Calculated properties

With optB88-vdW//r²SCAN+rVV10, we obtain for MoOCl4 adsorbed on a full inhibitor layer of aniline (bound by aniline → C6H6N* + ½ H2; 4.5 per nm²), less one molecule per cell, on clean TiN(100) surface (1.78 nm² surface unit cell) (remark: not checked against measurements) an E_ads of the molecule (negative = bound) of -3.89 eV.
With r²SCAN+rVV10, we obtain for (cyclopentadienyl)trimethoxohafnium adsorbed on a full inhibitor layer of acetylacetone (enol) (bound by Hacac → C5H7O2* + ½ H2; 2.5 per nm²) on pristine Ru(0001) (1.57 nm² surface unit cell) (remark: not checked against measurements) an E_ads of the molecule (negative = bound) of -0.91 eV.
Calculations on Mo(C6H6)2 adsorbed on a full inhibitor layer of acetylacetone (enol) (bound by Hacac → C5H7O2* + ½ H2; 2.7 per nm²) on pristine W(110) (1.48 nm² surface unit cell) with optB88-vdW//r²SCAN+rVV10 (remark: not checked against measurements; a structure isn't fully relaxed) yield an E_ads of the molecule (negative = bound) of -0.76 eV.
Calculations on H2 adsorbed on amorphous Si3N4 with 4.3 NH2 and 4.3 NH per nm², carrying the product of Ru(tmm)(CO)3 → Ru(tmm)(CO)2* + CO (1.16 nm² surface unit cell) with r²SCAN+rVV10 (remark: not checked against measurements; one patch of a glass that a learned potential made; the slab has a lower form) yield an E_ads of the molecule (negative = bound) of -0.10 eV.
Calculations on SiH3(NSi2H6) adsorbed on amorphous SiO2 with 4.1×10¹⁴ OH/cm² (1.45 nm² surface unit cell) with optB88-vdW//r²SCAN+rVV10 (remark: not checked against measurements; one patch of a glass that a learned potential made; the slab has a lower form) yield an E_ads of the molecule (negative = bound) of -0.95 eV.
Calculations on HfCl4 adsorbed on a full inhibitor layer of ethanethiol (bound by EtSH + OH* → C2H5S* + H2O; 3.3 per nm²) on amorphous HfO2 with 6.7×10¹⁴ OH/cm² (1.19 nm² surface unit cell) with optB88-vdW//r²SCAN+rVV10 (remark: not checked against measurements; includes a rearrangement of the surface; one patch of a glass that a learned potential made) yield an E_ads of the molecule (negative = bound) of -1.37 eV.
Calculations on (tert-butyl)phosphine adsorbed on 2×1-reconstructed Si(100) with both atoms of each dimer terminated by one H apiece (1.18 nm² surface unit cell) with optB88-vdW//r²SCAN+rVV10 (remark: not checked against measurements) yield an E_ads of the molecule (negative = bound) of -0.45 eV.
Calculations on tricarbonyl(cycloheptatriene)molybdenum adsorbed on a full inhibitor layer of acetylacetone (enol) (bound by Hacac → C5H7O2* + ½ H2; 3.3 per nm²), less one molecule per cell, on bare Mo(110) (1.54 nm² cell) with optB88-vdW//r²SCAN+rVV10 (remark: not checked against measurements) yield an E_ads of the molecule (negative = bound) of -1.29 eV.